DFT results

Calculations on H⁺ release on reaction of aqueous [SbF₂(OH)₂]⁻ with H₂O to form [SbF₂(OH)₃]²⁻ with ωB97M-V/C-PCM//B3LYP-D4 with no outer waters and a literature proton hydration energy (remark: the same calculation in ωB97M-V/SMD missed its lab check) yield a dissociation constant (pKa, 25 °C) of 23.2.
With r²SCAN-D4/SMD//B3LYP-D4 with no outer waters and a literature proton hydration energy, we obtain for the reaction [WO(C₂O₄)(OH)₂(H₂O)](aq) ⇌ [WO₂(C₂O₄)(OH)(H₂O)]⁻(aq) + H⁺(aq) (ligand, in any protonation state: oxalate) (remark: the same calculation in ωB97M-V/SMD missed its lab check; the method's mean absolute error on like measurements is 4.0 log units) a dissociation constant (pKa, 25 °C) of -4.2.
Calculations on the acid dissociation equilibrium [Ir(NH₃)(H₂O)₅]³⁺ ⇌ [Ir(NH₃)(OH)(H₂O)₄]²⁺ + H⁺ in water with ωB97M-V/SMD//B3LYP-D4 with no outer waters and a literature proton hydration energy (remark: this method missed its lab check; the method's mean absolute error on like measurements is 4.1 log units) yield a dissociation constant (pKa, 25 °C) of -3.1 and a standard Gibbs energy of reaction (ΔrG°) at 25 °C of -17.5 kJ/mol.
Calculations on the aqueous equilibrium [La(OH)3(H2O)4] ⇌ [La(OH)4(H2O)]⁻ + 2 H2O + H⁺ with PBE0-D3(BJ)/SMD//B3LYP-D4 with no outer waters and a literature proton hydration energy (remark: the same calculation in ωB97M-V/SMD missed its lab check; the method's mean absolute error on like measurements is 4.1 log units) yield a dissociation constant (pKa, 25 °C) of 12.3.
Calculations on the aqueous equilibrium [Mn(C3H4N2)(H2O)5]²⁺ ⇌ [Mn(C3H4N2)(OH)(H2O)4]⁺ + H⁺ (ligand, in any protonation state: imidazole) with LC-ωPBE-D3(BJ)/SMD//B3LYP-D4 with no outer waters and a literature proton hydration energy (remark: the same calculation in ωB97M-V/SMD missed its lab check; the method's mean absolute error on like measurements is 4.1 log units) yield a dissociation constant (pKa, 25 °C) of 13.1.
With LC-ωPBE-D3(BJ)/SMD//B3LYP-D4 with no outer waters and a literature proton hydration energy, we obtain for the acid dissociation [Zn(C₄H₄O₆)(H₂O)₅] ⇌ [Zn(C₄H₄O₆)(OH)(H₂O)₃]⁻ + H₂O + H⁺ in aqueous solution (ligand, in any protonation state: L-tartrate) (remark: the same calculation in ωB97M-V/SMD missed its lab check; the method's mean absolute error on like measurements is 4.1 log units) a dissociation constant (pKa, 25 °C) of 11.6.
With PBE0-D3(BJ)/SMD//B3LYP-D4 with no outer waters and a literature proton hydration energy, we obtain for the acid dissociation [TaOF₃(OH)(H₂O)]⁻ ⇌ [TaOF₃(OH)₂]²⁻ + H⁺ in aqueous solution (remark: the same calculation in ωB97M-V/SMD missed its lab check; the method's mean absolute error on like measurements is 4.1 log units) a dissociation constant (pKa, 25 °C) of 11.7.
With r²SCAN-D4/SMD//B3LYP-D4 with 12 explicit outer waters, we obtain for the aqueous equilibrium [CoF5(H2O)]²⁻ ⇌ [CoF5(OH)]³⁻ + H⁺ (remark: the same calculation in ωB97M-V/SMD missed its lab check; the method's mean absolute error on like measurements is 2.6 log units; a species may have a lower form) a dissociation constant (pKa, 25 °C) of 7.6.
With r²SCAN-D4/SMD//B3LYP-D4 with no outer waters and a literature proton hydration energy, we obtain for H⁺ release from aqueous [Au(OH)₂(H₂O)₂]⁺ to form dissolved [Au(OH)₃(H₂O)] (remark: the same calculation in ωB97M-V/SMD missed its lab check; the method's mean absolute error on like measurements is 4.0 log units) a dissociation constant (pKa, 25 °C) of -2.7.
Calculations on H⁺ release from aqueous [PdCl(H₂O)₃]⁺ to form dissolved [PdCl(OH)(H₂O)₂] with ωB97M-V/SMD//B3LYP-D4 with 12 explicit outer waters (remark: this method missed its lab check; the method's mean absolute error on like measurements is 1.6 log units) yield a dissociation constant (pKa, 25 °C) of 4.7 and a standard Gibbs energy of reaction (ΔrG°) at 25 °C of 26.7 kJ/mol.
Calculations on the aqueous equilibrium [CrCl2(H2O)4]⁺ ⇌ [CrCl2(OH)(H2O)3] + H⁺ with LC-ωPBE-D3(BJ)/SMD//B3LYP-D4 with no outer waters and a literature proton hydration energy (remark: the same calculation in ωB97M-V/SMD missed its lab check; the method's mean absolute error on like measurements is 4.1 log units) yield a dissociation constant (pKa, 25 °C) of 4.0.
Calculations on the acid dissociation [Ge(C₆H₅O₇)(OH)₂(H₂O)]⁻ ⇌ [Ge(C₆H₄O₇)(OH)₂(H₂O)]²⁻ + H⁺ in aqueous solution (ligand, in any protonation state: citrate) with PBE0-D3(BJ)/SMD//B3LYP-D4 with no outer waters and a literature proton hydration energy (remark: the same calculation in ωB97M-V/SMD missed its lab check; the method's mean absolute error on like measurements is 4.1 log units) yield a dissociation constant (pKa, 25 °C) of 8.1.
With r²SCAN-D4/SMD//B3LYP-D4 with no outer waters and a literature proton hydration energy, we obtain for H⁺ release from C₅H₁₁NO₂S forming C₅H₁₀NO₂S⁻ in aqueous medium (ligand, in any protonation state: L-methioninate) (remark: the same calculation in ωB97M-V/SMD missed its lab check; the method's mean absolute error on like measurements is 3.4 log units) a dissociation constant (pKa, 25 °C) of 11.5.
Calculations on the acid dissociation [NbOF₂(OH)₂(H₂O)]⁻ ⇌ [NbOF₂(OH)₃]²⁻ + H⁺ in aqueous solution with PBE0-D3(BJ)/SMD//B3LYP-D4 with no outer waters and a literature proton hydration energy (remark: the same calculation in ωB97M-V/SMD missed its lab check; the method's mean absolute error on like measurements is 4.1 log units) yield a dissociation constant (pKa, 25 °C) of 13.8.
Calculations on H⁺ release on reaction of aqueous [Ge(OH)₅]⁻ with H₂O to form [Ge(OH)₆]²⁻ with LC-ωPBE-D3(BJ)/SMD//B3LYP-D4 with no outer waters and a literature proton hydration energy (remark: the same calculation in ωB97M-V/SMD missed its lab check; the method's mean absolute error on like measurements is 4.1 log units) yield a dissociation constant (pKa, 25 °C) of 23.0.
With PBE0-D3(BJ)/SMD//B3LYP-D4 with 12 explicit outer waters, we obtain for the aqueous equilibrium [SbF(OH)5]⁻ ⇌ [SbOF(OH)4]²⁻ + H⁺ (remark: the same calculation in ωB97M-V/SMD missed its lab check; the method's mean absolute error on like measurements is 2.2 log units) a dissociation constant (pKa, 25 °C) of 11.0.
With r²SCAN-D4/SMD//B3LYP-D4 with no outer waters and a literature proton hydration energy, we obtain for the reaction [PtCl₂(H₂O)₂](aq) ⇌ [PtCl₂(OH)(H₂O)]⁻(aq) + H⁺(aq) (remark: the same calculation in ωB97M-V/SMD missed its lab check; the method's mean absolute error on like measurements is 4.0 log units) a dissociation constant (pKa, 25 °C) of 4.0.
Calculations on the solution-phase equilibrium [Fe(C₃H₃O₄)(H₂O)₅]²⁺ ⇌ [Fe(C₃H₂O₄)(H₂O)₄]⁺ + H⁺ + H₂O (solvent: water) (ligand, in any protonation state: malonate) with LC-ωPBE-D3(BJ)/SMD//B3LYP-D4 with no outer waters and a literature proton hydration energy (remark: the same calculation in ωB97M-V/SMD missed its lab check; the method's mean absolute error on like measurements is 4.1 log units) yield a dissociation constant (pKa, 25 °C) of -5.3.
With r²SCAN-D4/SMD//B3LYP-D4 with 12 explicit outer waters, we obtain for the aqueous equilibrium [Ca(H2PO4)(H2O)7]⁺ ⇌ [Ca(HPO4)(H2O)7] + H⁺ (ligand, in any protonation state: phosphate) (remark: the same calculation in ωB97M-V/SMD missed its lab check; the method's mean absolute error on like measurements is 2.6 log units) a dissociation constant (pKa, 25 °C) of -0.5.
Calculations on the aqueous equilibrium [Cu(H3SiO4)(H2O)5]⁺ ⇌ [Cu(H3SiO4)(OH)(H2O)3] + H2O + H⁺ (ligand, in any protonation state: silicate) with PBE0-D3(BJ)/SMD//B3LYP-D4 with 12 explicit outer waters (remark: the same calculation in ωB97M-V/SMD missed its lab check; the method's mean absolute error on like measurements is 2.2 log units) yield a dissociation constant (pKa, 25 °C) of 4.8.
With PBE0-D3(BJ)/SMD//B3LYP-D4 with no outer waters and a literature proton hydration energy, we obtain for the aqueous equilibrium [Sc(NH3)(H2O)7]³⁺ ⇌ [Sc(NH3)(OH)(H2O)4]²⁺ + 2 H2O + H⁺ (remark: the same calculation in ωB97M-V/SMD missed its lab check; the method's mean absolute error on like measurements is 4.1 log units) a dissociation constant (pKa, 25 °C) of -3.4.
Calculations on the aqueous equilibrium [MoO2Cl2(OH)(H2O)]⁻ ⇌ [MoO3Cl2(H2O)]²⁻ + H⁺ with PBE0-D3(BJ)/SMD//B3LYP-D4 with no outer waters and a literature proton hydration energy (remark: the same calculation in ωB97M-V/SMD missed its lab check; the method's mean absolute error on like measurements is 4.1 log units) yield a dissociation constant (pKa, 25 °C) of 8.2.
Calculations on the aqueous equilibrium [La(NH3)(H2O)7]³⁺ + H2O ⇌ [La(NH3)(OH)(H2O)7]²⁺ + H⁺ with r²SCAN-D4/SMD//B3LYP-D4 with 12 explicit outer waters (remark: the same calculation in ωB97M-V/SMD missed its lab check; the method's mean absolute error on like measurements is 2.6 log units) yield a dissociation constant (pKa, 25 °C) of 5.4.
Calculations on the ionization of [Mo(OH)(H₂O)₅]²⁺ in water to H⁺ and the conjugate base [Mo(OH)₂(H₂O)₄]⁺ with ωB97M-V/SMD//B3LYP-D4 with no outer waters and a literature proton hydration energy (remark: this method missed its lab check; the method's mean absolute error on like measurements is 4.1 log units) yield a dissociation constant (pKa, 25 °C) of 1.5 and a standard Gibbs energy of reaction (ΔrG°) at 25 °C of 8.4 kJ/mol.
With ωB97M-V/SMD//B3LYP-D4 with no outer waters and a literature proton hydration energy, we obtain for the aqueous equilibrium [Ga(C4H5O6)(H2O)5]²⁺ ⇌ [Ga(C4H4O6)(H2O)4]⁺ + H2O + H⁺ (ligand, in any protonation state: L-tartrate) (remark: this method missed its lab check; the method's mean absolute error on like measurements is 4.1 log units) a dissociation constant (pKa, 25 °C) of -6.9 and a standard Gibbs energy of reaction (ΔrG°) at 25 °C of -39.6 kJ/mol.
With PBE0-D3(BJ)/SMD//B3LYP-D4 with no outer waters and a literature proton hydration energy, we obtain for the ionization of [Ga(H₃SiO₄)(H₂O)₅]²⁺ in water to H⁺ and the conjugate base [Ga(H₃SiO₄)(OH)(H₂O)₄]⁺ (ligand, in any protonation state: silicate) (remark: the same calculation in ωB97M-V/SMD missed its lab check; the method's mean absolute error on like measurements is 4.1 log units) a dissociation constant (pKa, 25 °C) of 0.1.
With r²SCAN-D4/SMD//B3LYP-D4 with 12 explicit outer waters, we obtain for the acid dissociation [TaF₂(OH)₄]⁻ ⇌ [TaOF₂(OH)₃]²⁻ + H⁺ in aqueous solution (remark: the same calculation in ωB97M-V/SMD missed its lab check; the method's mean absolute error on like measurements is 2.6 log units) a dissociation constant (pKa, 25 °C) of 4.7.
Calculations on the solution-phase equilibrium [Ce(C₂HO₄)(H₂O)₇]²⁺ ⇌ [Ce(C₂O₄)(H₂O)₆]⁺ + H⁺ + H₂O (solvent: water) (ligand, in any protonation state: oxalate) with ωB97M-V/C-PCM//B3LYP-D4 with no outer waters and a literature proton hydration energy (remark: the same calculation in ωB97M-V/SMD missed its lab check) yield a dissociation constant (pKa, 25 °C) of -1.6.
Calculations on the aqueous equilibrium C7H6O3 ⇌ C7H5O3⁻ + H⁺ (ligand, in any protonation state: salicylate) with ωB97M-V/C-PCM//B3LYP-D4 with no outer waters and a literature proton hydration energy (remark: the same calculation in ωB97M-V/SMD missed its lab check) yield a dissociation constant (pKa, 25 °C) of 4.5.
Calculations on the equilibrium C₈H₅O₄⁻(aq) ⇌ C₈H₄O₄²⁻(aq) + H⁺(aq) (ligand, in any protonation state: phthalate) with r²SCAN-D4/SMD//B3LYP-D4 with 12 explicit outer waters (remark: the method's mean absolute error on like measurements is 2.0 log units) yield a dissociation constant (pKa, 25 °C) of 2.4.
Calculations on the aqueous equilibrium [Si(C2O4)(OH)3]⁻ + H2O ⇌ [Si(C2O4)(OH)4]²⁻ + H⁺ (ligand, in any protonation state: oxalate) with ωB97M-V/SMD//B3LYP-D4 with no outer waters and a literature proton hydration energy (remark: this method missed its lab check; the method's mean absolute error on like measurements is 4.1 log units) yield a dissociation constant (pKa, 25 °C) of 12.2 and a standard Gibbs energy of reaction (ΔrG°) at 25 °C of 69.7 kJ/mol.
With PBE0-D3(BJ)/SMD//B3LYP-D4 with 12 explicit outer waters, we obtain for the solution-phase equilibrium [Fe(NH₃)(H₂O)₅]²⁺ ⇌ [Fe(NH₃)(OH)(H₂O)₃]⁺ + H⁺ + H₂O (solvent: water) (remark: the same calculation in ωB97M-V/SMD missed its lab check; the method's mean absolute error on like measurements is 2.2 log units) a dissociation constant (pKa, 25 °C) of 5.9.